{"formula": "AlBN2", "sg": "P-6m2", "case": "pressurized to 4 GPa", "xc": "PW91", "effective mass of electrons [m_0]": 0.59}
{"formula": "CdCu3Sn2O8", "sg": "Imm2", "xc": "MACE-MPA-0 (machine-learned potential)", "bulk modulus [GPa]": 105}
{"formula": "ordered Cd0.25Zn0.75Te", "sg": "P3m1", "xc": "HSE06@PBE", "theoretical lowest direct bandgap [eV]": 1.536}
{"formula": "ordered Si0.5Sn0.5", "sg": "Cm", "case": "biaxially strained by +3% in the (001) plane", "xc": "DFT-PBEsol", "DOS near E_F (about ±0.4 eV) [states/eV per atom]": 0.426, "average in-plane normal stress (+ tensile, − compressive) [GPa]": 2.079}
{"formula": "PtIn2", "sg": "Fm-3m", "case": "+2% biaxial strain in the (001) plane, other dimensions held", "xc": "DFT-PBE", "DOS near E_F (about ±0.2 eV) [states/eV per atom]": 0.419, "mean Fermi velocity ⟨v_F⟩ [10⁵ m/s]": 10.53, "elastic strain energy [meV atom⁻¹]": 10.62, "average in-plane normal stress (+ tensile, − compressive) [GPa]": 3.548}
{"formula": "YScV2O6", "sg": "P-3m1", "case": "non-spin-polarized", "xc": "DFT-PBEsol", "DOS near E_F (about ±0.2 eV) [states/eV per atom]": 0.903}
{"formula": "In2Ga2SSe3", "sg": "P3m1", "case": "biaxially strained by +2.4% in the (0001) plane", "xc": "r²SCAN+D3(BJ)", "theoretical lowest direct bandgap [eV]": 0.587}
{"formula": "TiSiN2O", "sg": "Cc", "xc": "DFT (r2SCAN)", "ρ_calc [g/cm³]": 2.830, "average nearest-neighbor distance [Å]": 1.707, "a [Å]": 9.545, "b-axis length [Å]": 5.802, "c lattice constant [Å]": 5.085, "angle β between the conventional lattice vectors a and c [°]": 90.26}